Simulation summary

Cs2 Sn1 Te4 in Pnma, orthorhombic by r2SCAN+rVV10 → Cs-site V_zz -3.84 ×10²¹ V/m², η_Q(Cs) 0.98, Cs NQCC (absolute value) 0.319 MHz, position of the highest-frequency peak in the cesium NQR spectrum 0.061 MHz, Sn-site V_zz -10.9 ×10²¹ V/m², η_Q(Sn) 0.73
Yb5Si3 in P63/mcm by r2SCAN → Si-site V_zz 2.76 ×10²¹ V/m², η_Q(Si) 0.15
Al1 Ge1 Ni6 in P4/mmm, tetragonal by r2SCAN → Al-site V_zz -0.17 ×10²¹ V/m², η_Q(Al) 0.00, Al NQCC (absolute value) 0.605 MHz, position of the highest-frequency peak in the aluminum NQR spectrum 0.182 MHz, Ge-site V_zz -0.23 ×10²¹ V/m², η_Q(Ge) 0.00
Ba7 Br1 Cl1 F12 in P-6, hexagonal by r2SCAN → Br-site V_zz 1.39 ×10²¹ V/m², η_Q(Br) 0.00, Br NQCC (absolute value) 10.4 MHz, position of the highest-frequency peak in the bromine NQR spectrum 5.18 MHz, Cl-site V_zz 0.71 ×10²¹ V/m², η_Q(Cl) 0.00